First-principles data

crystal  symmetry  system  theory  remark  result
skippenite (Bi₂TeSe₂)  R3̄m  calculated at 600 K  r²SCAN+rVV10  -  lattice contribution to the thermal conductivity parallel to a 1.1 W m-1 K-1; lattice thermal conductivity along the b axis 1.1 W m-1 K-1
YAg3Te3  R-3  electrons  r²SCAN with spin–orbit coupling  The undoped crystal's own electrons and holes change the coefficient by 10 μV/K or more up to 10¹⁸ per cm³ at 900 K, and the second set's often at heavier doping and lower temperature too. Those values hang on the gap, and on giving electrons and holes the same relaxation time. r2SCAN usually makes a gap too narrow. HSE06 gives these bands a gap of 1.48 eV  thermoelectric power (TEP) at 300 K with doping of 1e+18 per cubic centimetre -458 μV K⁻¹; thermoelectric power (TEP) at 300 K with doping of 1e+19 per cubic centimetre -289 μV K⁻¹; thermoelectric power (TEP) at 300 K with doping of 1e+20 per cubic centimetre -181 μV K⁻¹; thermoelectric power (TEP) at 300 K with doping of 1e+21 per cubic centimetre -69 μV K⁻¹
Cu2MoSe4  I-42m  at 300 K  r²SCAN+rVV10  -  3rd-order/2nd-order force ratio in percent for thermal displacements with classical statistics 18; percentage of the inverse lifetime of heat-carrying phonons due to four-phonon collisions 11; percentage contribution of tunneling to thermal conductivity 2
Bi4Ir6O19  I23  -  r2SCAN  -  mean Bi on-site force constant 76 N/m; mean Ir on-site force constant 622 N/m; mean O on-site force constant 212 N/m
orthorhombic Ti₂ZrPb₃O₉  Pmm2  -  r2SCAN  -  powder SHG coefficient 14.0 pm/V; max. d_SHG (all polarizations parallel) 17.2 pm/V; Miller δ 0.124 pm/V
trigonal Mn₂SrF₆  P3̄1m  -  r²SCAN+U and HSE06  -  position of the strongest infrared absorption band 315 cm⁻¹; intensity of the strongest infrared line 1182 km/mol; total IR intensity 2058 km/mol; highest infrared-active longitudinal optical mode frequency 464 cm⁻¹
paraelectric antimony sulphoiodide  -  -  r²SCAN+rVV10 and r²SCAN  -  position of the strongest infrared absorption band 30 cm⁻¹; intensity of the strongest infrared line 522 km/mol; total IR intensity 1284 km/mol; highest infrared-active longitudinal optical mode frequency 330 cm⁻¹
2H-tungsten(IV) selenide  -  inner-shell 4f electrons of W atoms, reference: tungsten, in space group 229  r2SCAN  -  binding energy relative to the valence band maximum 31.86 eV; core-level shift 0.46 eV; initial-state shift 0.35 eV; screening contribution to the core-level shift 0.11 eV
grossite (monocalcium dialuminate)  -  electron transport  r²SCAN with spin–orbit coupling  -  thermoelectric power (TEP) at 300 K with doping of 1e+18 per cubic centimetre -393 μV K⁻¹; thermoelectric power (TEP) at 300 K with doping of 1e+19 per cubic centimetre -203 μV K⁻¹; thermoelectric power (TEP) at 300 K with doping of 1e+20 per cubic centimetre -63 μV K⁻¹
monoclinic Ti₂ZrMg₃N₆  C2/m  -  r2SCAN  has imaginary modes  wavenumber of the most imaginary phonon mode -42 cm⁻¹; phonon cut-off frequency ν_max 721 cm⁻¹
monoclinic InSbTe₃  P2₁/m  -  HSE06 with spin–orbit coupling  -  intrinsic carrier conc. (T = 300 K) 3.6e+19 cm^-3; intrinsic carrier conc. (T = 600 K) 6e+19 cm^-3; intrinsic carrier conc. (T = 900 K) 1e+20 cm^-3
monoclinic ordered Mg₀.₅Cd₀.₅Te₀.₂₅Se₀.₇₅  C2  -  r²SCAN+rVV10  -  percentage change in lattice constant a for a volume change of 1% 0.33; percent change in lattice parameter b per 1% change in volume 0.33; linear strain along c (%) per 1% increase in volume 0.34